Crystal & Symmetry & Case & Method & Remark & Result \\
\hline
Ag2ScInS4 & No. 82 & - & TASK & - & hole mass (harmonic mean over directions) 2.289 m_e \\
MgCd2Zn3Te6 & No. 25 & - & r2SCAN & - & lowest optical phonon at the zone centre (negative if imaginary) 28.62 cm⁻¹; mean lattice thermal conductivity at 300 K 5.337 W/(m K); mean lattice thermal conductivity at 300 K with a single isotope of each element 5.473 W/(m K) \\
NiCu2 & No. 139 & uniaxial strain ∥ [110]: -2.4% & vdW-DF-C09 & - & density of states within about 0.2 eV of the Fermi level 0.660 states/eV per atom; mean Fermi velocity 4.533 10⁵ m/s; energy relative to the unstrained cell 1.759 meV/atom; uniaxial stress, positive in tension -1.857 GPa \\
MgY2In & No. 225 & - & PET-OMAD-S (machine-learned potential) & without LO-TO splitting & top optical phonon 215 cm⁻¹ \\